Computed values

Crystal	Space group	Method	Result
SnInMg$_{3}$	#11	r2SCAN meta-GGA	bare conduction-electron plasma energy E$_{p}$ 5.93 eV; smallest eigenvalue of the unscreened plasma frequency tensor 4.57 eV; position of the lowest plasmon resonance 11.93 eV; −ε′/ε″ (633 nm) 1.4; solar absorptance α$_{s}$ (opaque) 18 %; visible light transmission (VLT) through a 10 nm film 14 %
CaPt2O6	P-31m	r2SCAN meta-GGA	bare conduction-electron plasma energy E$_{p}$ 1.25 eV; smallest eigenvalue of the unscreened plasma frequency tensor 1.16 eV; position of the lowest plasmon resonance 1.25 eV; transparency window width above the plasmon energy 0.32 eV; solar absorptance α$_{s}$ (opaque) 76 %; visible light transmission (VLT) through a 10 nm film 80 %
Ru$_{6}$Nb$_{7}$B$_{8}$	#175	r2SCAN meta-GGA	bare conduction-electron plasma energy E$_{p}$ 2.49 eV; smallest eigenvalue of the unscreened plasma frequency tensor 1.71 eV; solar absorptance α$_{s}$ (opaque) 40 %; visible light transmission (VLT) through a 10 nm film 11 %; avg. Im ε$_{inter}$ for λ from 800 to 2500 nm 41
Sr2NiRhZn6	Fm-3m	r2SCAN meta-GGA	bare conduction-electron plasma energy E$_{p}$ 3.74 eV; position of the lowest plasmon resonance 12.25 eV; solar absorptance α$_{s}$ (opaque) 54 %; visible light transmission (VLT) through a 10 nm film 40 %; avg. Im ε$_{inter}$ for λ from 800 to 2500 nm 13
CaAl11	I41/amd	r2SCAN meta-GGA	bare conduction-electron plasma energy E$_{p}$ 6.05 eV; smallest eigenvalue of the unscreened plasma frequency tensor 5.60 eV; position of the lowest plasmon resonance 14.64 eV; −ε′/ε″ (633 nm) 1.7; solar absorptance α$_{s}$ (opaque) 14 %; visible light transmission (VLT) through a 10 nm film 11 %
O$_{2}$Zn$_{2}$F$_{5}$	#65	r2SCAN meta-GGA	bare conduction-electron plasma energy E$_{p}$ 1.10 eV; smallest eigenvalue of the unscreened plasma frequency tensor 0.37 eV; position of the lowest plasmon resonance 1.27 eV; transparency window width above the plasmon energy 7.37 eV; solar absorptance α$_{s}$ (opaque) 81 %; visible light transmission (VLT) through a 10 nm film 92 %
RhGa4Al	I4/mcm	r2SCAN meta-GGA	bare conduction-electron plasma energy E$_{p}$ 4.16 eV; smallest eigenvalue of the unscreened plasma frequency tensor 3.58 eV; position of the lowest plasmon resonance 15.00 eV; solar absorptance α$_{s}$ (opaque) 41 %; visible light transmission (VLT) through a 10 nm film 13 %; width of the hyperbolic frequency range 0.00 eV
Al$_{13}$Fe$_{3}$	#161	r2SCAN meta-GGA	bare conduction-electron plasma energy E$_{p}$ 1.96 eV; smallest eigenvalue of the unscreened plasma frequency tensor 1.68 eV; position of the lowest plasmon resonance 17.96 eV; solar absorptance α$_{s}$ (opaque) 44 %; visible light transmission (VLT) through a 10 nm film 17 %; width of the hyperbolic frequency range 0.00 eV
Sn$_{2}$ZnPd$_{4}$Ca	#166	r2SCAN meta-GGA	bare conduction-electron plasma energy E$_{p}$ 6.20 eV; smallest eigenvalue of the unscreened plasma frequency tensor 5.33 eV; position of the lowest plasmon resonance 12.29 eV; −ε′/ε″ (633 nm) 0.79; solar absorptance α$_{s}$ (opaque) 34 %; visible light transmission (VLT) through a 10 nm film 48 %
Ga$_{3}$MgLa$_{4}$	#123	r2SCAN meta-GGA	bare conduction-electron plasma energy E$_{p}$ 2.38 eV; smallest eigenvalue of the unscreened plasma frequency tensor 2.19 eV; position of the lowest plasmon resonance 11.93 eV; −ε′/ε″ (633 nm) 0.10; solar absorptance α$_{s}$ (opaque) 39 %; visible light transmission (VLT) through a 10 nm film 19 %
ZrCu2P2	P-3m1	r2SCAN meta-GGA	bare conduction-electron plasma energy E$_{p}$ 2.74 eV; smallest eigenvalue of the unscreened plasma frequency tensor 2.48 eV; position of the lowest plasmon resonance 19.11 eV; solar absorptance α$_{s}$ (opaque) 52 %; visible light transmission (VLT) through a 10 nm film 26 %; width of the hyperbolic frequency range 0.00 eV
TiRhPdZn	F-43m	r2SCAN meta-GGA	bare conduction-electron plasma energy E$_{p}$ 4.47 eV; position of the lowest plasmon resonance 12.51 eV; solar absorptance α$_{s}$ (opaque) 46 %; visible light transmission (VLT) through a 10 nm film 26 %; avg. Im ε$_{inter}$ for λ from 800 to 2500 nm 28
CaC2-type ytterbium dicarbide	-	r2SCAN meta-GGA	bare conduction-electron plasma energy E$_{p}$ 2.89 eV; smallest eigenvalue of the unscreened plasma frequency tensor 2.63 eV; position of the lowest plasmon resonance 15.62 eV; −ε′/ε″ (633 nm) 0.37; solar absorptance α$_{s}$ (opaque) 58 %; visible light transmission (VLT) through a 10 nm film 68 %
InNi$_{2}$Si	#194	r2SCAN meta-GGA	bare conduction-electron plasma energy E$_{p}$ 5.53 eV; smallest eigenvalue of the unscreened plasma frequency tensor 4.07 eV; position of the lowest plasmon resonance 15.82 eV; −ε′/ε″ (633 nm) 0.16; solar absorptance α$_{s}$ (opaque) 43 %; visible light transmission (VLT) through a 10 nm film 32 %
ZnCu$_{5}$Y$_{6}$	#65	r2SCAN meta-GGA	bare conduction-electron plasma energy E$_{p}$ 4.34 eV; smallest eigenvalue of the unscreened plasma frequency tensor 4.21 eV; position of the lowest plasmon resonance 12.12 eV; −ε′/ε″ (633 nm) 0.34; solar absorptance α$_{s}$ (opaque) 40 %; visible light transmission (VLT) through a 10 nm film 47 %
ScMnCu4In2	P4/mmm	r2SCAN meta-GGA	bare conduction-electron plasma energy E$_{p}$ 4.84 eV; smallest eigenvalue of the unscreened plasma frequency tensor 4.49 eV; position of the lowest plasmon resonance 13.02 eV; −ε′/ε″ (633 nm) 0.37; solar absorptance α$_{s}$ (opaque) 43 %; visible light transmission (VLT) through a 10 nm film 35 %